compound, case, method, remark, result
Sn-doped polar orthorhombic Hf0.5Zr0.5O2 (Pca2₁) with Sn on 6.25% of cation sites, "(001) film at 0% biaxial strain, one quasi-random Hf15Zr15Sn2O64 cell, lowest unconstrained path found for polarization reversal in 32 formula units", r2SCAN+rVV10, not checked against measurements, polarisation switching barrier 36.5 meV per formula unit
polar orthorhombic (Pca21) HfO2 with Lu on 6.25% of the cation sites and compensating vacancies on 1.56% of the O sites, "(001) film at -2% biaxial strain, one quasi-random Hf30Lu2O63 cell, uniform polarization reversal through the tetragonal structure", HSE06 on r2SCAN+rVV10 geometries, not checked against measurements, polarisation switching barrier 57.9 meV per formula unit
wurtzite GaN with Zn on 8.33% of the cation sites and Sn on 8.33% of the cation sites, "stress-free, one quasi-random Ga40Zn4Sn4N48 cell, lowest unconstrained path found for polarization reversal in 48 formula units", HSE06 on r2SCAN+rVV10 geometries, not checked against measurements, polarisation switching barrier 104.9 meV per formula unit
Be-substituted polar orthorhombic ZrO2 with Be on 3.12% of cation sites and 1.56% of the O sites vacant to compensate it, "(111) film at 0% biaxial strain, one quasi-random Zr31BeO63 cell, uniform polarization reversal with the polar and spacer layers swapping roles", r2SCAN, not checked against measurements, polarisation switching barrier 25.3 meV per formula unit; energy difference between the reversed and initial states at fixed dopant positions -5.4 meV per formula unit; P_sp (half the switching charge along c) 44.7 μC/cm2
Hf0.5Zr0.5O2 (Pca2₁), "(101) film at +1% biaxial strain, one quasi-random Hf16Zr16O64 cell, uniform polarization reversal through the tetragonal structure", PBEsol, not checked against measurements, polarisation switching barrier 53.3 meV per formula unit; P_sp (half the switching charge along c) 52.0 μC/cm2
polar orthorhombic (Pca21) HfO2 with Sc on 6.25% of the cation sites and compensating vacancies on 1.56% of the O sites, "(111) film at 0% biaxial strain, one quasi-random Hf30Sc2O63 cell, uniform polarization reversal through the tetragonal structure", LDA, not checked against measurements, polarisation switching barrier 60.7 meV per formula unit; energy difference between the reversed and initial states at fixed dopant positions 5.2 meV per formula unit; P_sp (half the switching charge along c) 52.9 μC/cm2
lutetium-doped wurtzite GaN (33.3% of cation sites), "(0001) film at +3% biaxial strain, one quasi-random Ga32Lu16N48 cell, uniform polarization reversal through the layered hexagonal structure", r2SCAN, not checked against measurements, polarisation switching barrier 218.2 meV per formula unit; energy difference between the reversed and initial states at fixed dopant positions 1.2 meV per formula unit; P_sp (half the switching charge along c) 95.6 μC/cm2
polar orthorhombic (Pca21) HfO2 with Li on 6.25% of the cation sites and compensating vacancies on 4.69% of the O sites, "stress-free, one quasi-random Hf30Li2O61 cell, lowest unconstrained path found for polarization reversal in 32 formula units", r2SCAN, not checked against measurements, polarisation switching barrier 14.0 meV per formula unit
"HfO2:Se in the polar Pca21 orthorhombic phase, 3.12% anion-site substitution", "stress-free, Hf32O62Se2 cell, lowest unconstrained path found for polarization reversal in 32 formula units", r2SCAN+rVV10, not checked against measurements; the path passes a structure below both polar states, polarisation switching barrier 30.3 meV per formula unit
"wz-AlN:Mg,Hf with 8.33% Mg and 8.33% Hf as percentages of all cation sites", "(0001) film at +2% biaxial strain, one quasi-random Al40Mg4Hf4N48 cell, uniform polarization reversal through the layered hexagonal structure", r2SCAN+rVV10, not checked against measurements, polarisation switching barrier 191.8 meV per formula unit; energy difference between the reversed and initial states at fixed dopant positions 1.6 meV per formula unit; P_sp (half the switching charge along c) 113.1 μC/cm2
wurtzite ZnO with Li on 8.33% of the cation sites and Sc on 8.33% of the cation sites, "stress-free, one quasi-random Zn40Li4Sc4O48 cell, lowest unconstrained path found for polarization reversal in 48 formula units", r2SCAN+rVV10, not checked against measurements, polarisation switching barrier 44.9 meV per formula unit
Ti-doped polar orthorhombic Hf0.5Zr0.5O2 (Pca2₁) with Ti on 12.5% of cation sites, "(001) film at +2% biaxial strain, one quasi-random Hf14Zr14Ti4O64 cell, uniform polarization reversal with oxygen crossing the cation planes, through Pbcm", HSE06 on r2SCAN+rVV10 geometries, not checked against measurements, polarisation switching barrier 191.3 meV per formula unit
"La,Ce-codoped polar orthorhombic (Pca2_1) Hf0.5Zr0.5O2 with La on 6.25% and Ce on 3.12% of the cation sites and compensating vacancies on 1.56% of the O sites", "stress-free, one quasi-random Zr15Hf14La2CeO63 cell, uniform polarization reversal with the polar and spacer layers swapping roles", r2SCAN, not checked against measurements, polarisation switching barrier 44.2 meV per formula unit; energy difference between the reversed and initial states at fixed dopant positions 15.5 meV per formula unit; P_sp (half the switching charge along c) 43.0 μC/cm2
"wz-AlN:In,Gd with 4.17% In and 4.17% Gd as percentages of all cation sites", "stress-free, one quasi-random Al44In2Gd2N48 cell, lowest unconstrained path found for polarization reversal in 48 formula units", HSE06 on r2SCAN+rVV10 geometries, not checked against measurements, polarisation switching barrier 79.0 meV per formula unit
wurtzite ZnS with Mg on 8.33% of the cation sites, "stress-free, one quasi-random Zn44Mg4S48 cell, lowest unconstrained path found for polarization reversal in 48 formula units", LDA, not checked against measurements, polarisation switching barrier 84.7 meV per formula unit
Gd-substituted polar orthorhombic Hf0.5Zr0.5O2 with Gd on 12.5% of cation sites and 3.12% of the O sites vacant to compensate it, "(111) film at 0% biaxial strain, one quasi-random Hf14Zr14Gd4O62 cell, lowest unconstrained path found for polarization reversal in 32 formula units", r2SCAN+rVV10, not checked against measurements, polarisation switching barrier 60.8 meV per formula unit